DFT results

CCN* -> CN* + C* at the Si-terminated tetragonal WSi2 (112) surface by rev-vdW-DF2 (remark: not checked against measurements; the surface itself rearranges) => ΔEr (each adsorbed species calculated separately) 0.89 eV
two-atom system of uncharged Na and Sc in free space, unrestricted formalism, lowest electronic state obtained by scalar-relativistic Hartree-Fock (remark: unlike r2SCAN's) => N↑ − N↓ at 1.2 Å separation 2
Au adatom on a freestanding 1T-phase SnS2 monolayer by dielectric-dependent range-separated hybrid r2SCAN (remark: the defect holds the carrier little better than the perfect sheet does; such values missed their lab check) => (2+/+) CTL above the VBM -0.13 eV, (2+/+) CTL below the CBM 3.71 eV, (+2/+1) charge transition level relative to the vacuum level -8.15 eV
monoclinic HfO2 in P21/c, interstitial N next to interstitial N, in its lowest form at each charge by DD-r2SCAN (remark: not checked against measurements) => defect relaxation volume in charge state +2 at EF = E_VBM 15.1 Å3, V_rel (q = +2, EF = CBM) 17.6 Å3, ∂E^f/∂ε_biax, (001) plane, tensile ε > 0, q = +2, EF = VBM -156 meV/%, formation energy strain slope, uniaxial tension ∥ [100], q = +2, EF − E_VBM = 0 -42 meV/%